Q: What does r2SCAN meta-GGA give for TiB [Pnma, no. 62]?
A: The formation enthalpy is -0.89 eV per atom.
Measurements on it find a formation enthalpy of -160 kJ/mol (298 K).

Task: estimate the DFT (PBEsol) result for GaAlSSe₂ [Imm2, no. 44] (1/1 superlattice).
Answer: m_h* (harmonic average over directions) 0.378 m₀ and median of the optical transition energies 5.557 eV

Q: What does HISS give for Mo₂Ta₂Nb₃ [R3̄m, no. 166]?
A: The computed bandgap energy is 0.00 eV.

Task: estimate the TM result for TiZrSc₄O₂ [P6̄m2, no. 187] (1/1 superlattice).
Answer: computed bandgap energy 0.00 eV

Q: What does Stillinger-Weber (force field) give for Cd₂Zn₂SSeTe₂ [P4̄, no. 81] (2/2 superlattice)?
A: The isotropic shear modulus μ (Hill approximation) is 29.03 GPa, the VRH Young's modulus is 75.37 GPa, the polycrystalline Poisson's ratio ν (Hill average) is 0.298, the v_L (polycrystal) is 4.284 km s⁻¹, the isotropic aggregate V_S is 2.297 km s⁻¹ and the Θ_D (elastic) is 253.8 K.

Q: What does SevenNet-l3i5 (machine-learned potential) give for CuTiAu₄ [C2/m, no. 12] (2/2 superlattice)?
A: The B_0 is 134 GPa.

Task: estimate the r2SCAN meta-GGA result for Pd₂Pt₂SiGe [P4mm, no. 99] (1/1 superlattice).
Answer: theoretical density 12.55 g/cc, mean nearest-neighbour (NN) spacing 2.375 Å, cell length a 3.839 Å, unit-cell parameter c 6.319 Å, average distance from Si to its 9 nearest neighbors 2.594 Å and average distance from Ge to its 9 nearest neighbors 2.659 Å

Q: What does r2SCAN-L give for Ni₄W [Immm, no. 71] (remark: doubtful: the average over energy may be far from the value at the Fermi level itself, and can even change the other way)?
A: The D(E) averaged from about 0.4 eV below to about 0.4 eV above E_F is 1.347 states/eV per atom.

Q: What does r2SCAN+D3(BJ)-ATM give for GaHg₃Sr₄ [Pmm2, no. 25]?
A: The atomic volume is 32.1 Å^3/atom.

Q: What does r2SCAN meta-GGA give for Al₂Ni₃Ta [P4/mmm, no. 123]?
A: The atomic volume is 12.5 Å^3/atom.

Task: estimate the r2SCAN meta-GGA result for Sn₂HgCdSe₂ [Pccm, no. 49] (1/1 superlattice).
Answer: computed bandgap energy 0.00 eV

Q: What does HSE06 hybrid DFT give for CdMgC₃ [P2/c, no. 13] (2/2 superlattice)?
A: The computed bandgap energy is 0.82 eV.